[HSE06] Na6OTe2 (P-3m1): calculated smallest direct gap = 2.402 eV
[HSE12s] FeCo3Ga2 (P4/mmm) (remark: doubtful: the cells may be in different spin or electronic states, so their differences needn't come from the stated change): magnetic moment = 1.4 μB per atom
[r²SCAN+D3(BJ)] (100)-oriented Rb2CuAuCl6 surface (I4/mmm), 3.5-Å-thick slab: surface energy = 0.3 J/m²
[PBEsol] Ta3WB4 (Cm): density of states within about 0.4 eV of the Fermi level = 0.286 states/eV per atom, energy of mixing from WB and TaB in the Cmcm structure = -11.48 meV/atom
[LDA] Sn3Si5Ge8 (R3m), point defect Sb_{Ge} (site 5 of 8), 1 of 24 replaced: density of states within about 0.4 eV of the Fermi level = 0.157 states/eV per atom
[LDA] PdSeS (P3m1), 2D sheet, 2 layers thick: density of states within about 0.2 eV of the Fermi level = 0.352 states/eV per atom
[MACE-MPA-0 (machine-learned potential)] Ba2ScO4 (I4/mmm): volume = 17 Å³ per atom
[PBEsol] (10-11)-oriented HfZr2 surface (P6/mmm), 10.0-Å-thick slab: calculated band gap = 0.0 eV; vs observed: bulk HfZr2 (phase not stated): band gap 0 eV (a metal, no gap)
[HISS] TaMo2S3Se3 (Cm): density of states within about 0.2 eV of the Fermi level = 0.228 states/eV per atom
[HSE06] palmierite-type Ba3Nb2O8, point defect Lu_{Ba} (6-fold site), 1 of 12 replaced: calculated widest gap near the Fermi level = 5.567 eV, calculated gap between filled and empty levels = 0.000 eV
[r²SCAN] (100)-oriented CaTaIr surface (P4/nmm), 11.1-Å-thick slab: surface energy = 1.7 J/m²
[MVS] YbIn3 (Pm-3m), (111) surface, 13.2 Å film: work function = 3.9 eV